Calculated properties

[r2SCAN] Au2Ag2SnBi in I4mm: volume = 21.3 Å³ per atom
[HSE06] ZnBe2Se3 in Cc, no. 9: volume = 18.9 Å³ per atom
[r2SCAN] NbRbAsO5Cl in P4/nmm, no. 129: volume = 19.3 Å³ per atom
[PET-MAD-S 1.6 (machine-learned potential)] Heusler SnPd2Ti in Fm-3m, no. 225: volume = 16.5 Å³ per atom
[PBEsol] BaAgZn2 in R-3m: volume = 24.6 Å³ per atom
[PET-MAD-S 1.6 (machine-learned potential)] Sc7Y3 in C2/m, no. 12: volume = 27.5 Å³ per atom
[r2SCAN] WCs2OBrCl4 in I4mm, no. 107: volume = 31.0 Å³ per atom
[PET-MAD-S 1.6 (machine-learned potential)] Ti4MgN5 in Immm, no. 71: volume = 9.6 Å³ per atom
[PET-OMat-S (machine-learned potential)] Ga2SeTe2 in Cm, no. 8: volume = 31.2 Å³ per atom
[PBEsol] NbTi2Ge6 in C222, no. 21: volume = 15.6 Å³ per atom
[r2SCAN] KNa4I5 in Immm: volume = 36.0 Å³ per atom
[PET-OMat-S (machine-learned potential)] AgAu8 in I4/mmm, no. 139: volume = 17.9 Å³ per atom
[vdW-DF2] Ni2CoW2Si4 in Imm2, no. 44: volume = 15.3 Å³ per atom
[SCAN] ordered FeSi0.5Ge0.5 in P4/mmm, no. 123: volume = 10.8 Å³ per atom
[r²SCAN+D3(BJ)] Pb3Ba5O8 in I4mm, no. 107: volume = 19.4 Å³ per atom
[PBEsol] SrCuGa2Al in I-4m2: volume = 19.2 Å³ per atom